Computed values

## Ca₃PSb (space group Pmmn)
TASK results
hole mass (harmonic mean over directions): 0.572 m_e
median energy of the optical transitions: 4.636 eV

## BiGa₂FeO₆ (space group R3)
DFT (PBEsol) results
remark: not the ground state
hole mass (harmonic mean over directions): 2.343 m_e
shear modulus (Hill average): 64.46 GPa
Young's modulus (Hill average): 171.0 GPa
elastic constant C11: 290.2 GPa
elastic constant C12: 151.8 GPa
elastic constant C13: 99.31 GPa